Calculated properties

With HSE06 hybrid DFT, we obtain for BaAuF (P4/nmm) a computed electronic band gap of 1.75 eV.